DFT results

Calculations on the aqueous cleavage of the B-N bond of B(OH)2-NHB(NH2)2 (a cluster model of boron nitride) by HF (3 further explicit waters, etchant at 1 mol/L, an alternative to the lowest path found, associative path) with DLPNO-CCSD(T)/CBS//B3LYP-D4 plus ωB97M-V/SMD solvation (remark: this method missed its lab check) yield a Gibbs energy of activation at 25 °C taken as the largest increase from the reactants or any preceding minimum of 72.4 kJ/mol. Calculations on the aqueous cleavage of the Si-N bond of Si(OH)3-NH2 (a cluster model of silicon nitride) by water (helped by NH4⁺) (3 further explicit waters, etchant at 1 mol/L, associative path) with DLPNO-CCSD(T)/CBS//B3LYP-D4 plus ωB97M-V/SMD solvation (remark: this method missed its lab check; ωB97M-V's Si-N barriers are far below those from measured etch rates) yield a Gibbs energy of activation at 25 °C taken as the largest increase from the reactants or any preceding minimum of 44.4 kJ/mol and a decadic logarithm of the Eyring–Polanyi rate per bond in s⁻¹ at 25 °C with etchant at 1 mol dm⁻³ of 5.0. With PBE0-D3(BJ)/SMD//B3LYP-D4, we obtain for the aqueous cleavage of the Si-O bond of Si(OH)3-OPO(OH)2 (a cluster model of phosphosilicate glass) by water (helped by H3PO4) (3 further explicit waters, etchant at 1 mol/L, an alternative to the lowest path found, associative path) (remark: this method missed its lab check) a Gibbs energy of activation at 25 °C taken as the largest increase from the reactants or any preceding minimum of 75.4 kJ/mol. Calculations on the breaking of the Si-N bond by H2F3⁻(aq) in SiN_x modeled as the cluster Si(NHSiH3)2F-NHSiH3 (3 further explicit waters, etchant at 1 mol/L, associative path) with LC-ωPBE-D3(BJ)/SMD//B3LYP-D4 (remark: this method missed its lab check; ωB97M-V's Si-N barriers are far below those from measured etch rates) yield a Gibbs energy of activation at 25 °C taken as the largest increase from the reactants or any preceding minimum of 51.3 kJ/mol and a decadic logarithm of the Eyring–Polanyi rate per bond in s⁻¹ at 25 °C with etchant at 1 mol dm⁻³ of 3.8. Calculations on the aqueous cleavage of the B-N bond of B(OH)2-NHB(NH2)2 (a cluster model of boron nitride) by water (helped by H3PO4) (3 further explicit waters, etchant at 1 mol/L, an alternative to the lowest path found, associative path) with r²SCAN-D4/SMD//B3LYP-D4 (remark: this method missed its lab check) yield a Gibbs energy of activation at 25 °C taken as the largest increase from the reactants or any preceding minimum of 46.2 kJ/mol. Calculations on the aqueous cleavage of the Ge-Ge bond of GeH3-GeH3 (a cluster model of germanium) by HF2⁻ (3 further explicit waters, etchant at 1 mol/L, direct path with no adduct) with r²SCAN-D4/SMD//B3LYP-D4 (remark: this method missed its lab check; rough, as its top isn't a saddle; ωB97M-V's barriers for Ge and SiGe are far above those from measured etch rates) yield a Gibbs energy of activation at 25 °C taken as the largest increase from the reactants or any preceding minimum of 148.4 kJ/mol and a decadic logarithm of the Eyring–Polanyi rate per bond in s⁻¹ at 25 °C with etchant at 1 mol dm⁻³ of -13.2. With PBE0-D3(BJ)/SMD//B3LYP-D4, we obtain for Si–Si oxidation by HO2⁻(aq) in silicon modeled as the SiH(SiH3)(OH)-SiH3 cluster (3 further explicit waters, etchant at 1 mol/L, multistep oxidation) (remark: this method missed its lab check) a Gibbs energy of activation at 25 °C taken as the largest increase from the reactants or any preceding minimum of 38.4 kJ/mol and a decadic logarithm of the Eyring–Polanyi rate per bond in s⁻¹ at 25 °C with etchant at 1 mol dm⁻³ of 6.1. Calculations on aqueous-phase Si-N cleavage by HF + H3PO4 in Si(OH)3-N(SiH3)2 (SiN cluster model) (3 further explicit waters, etchant at 1 mol/L, its parts already together, an alternative to the lowest path found, associative path) with PBE0-D3(BJ)/SMD//B3LYP-D4 (remark: this method missed its lab check; ωB97M-V's Si-N barriers are far below those from measured etch rates) yield a Gibbs energy of activation at 25 °C taken as the largest increase from the reactants or any preceding minimum of 65.8 kJ/mol.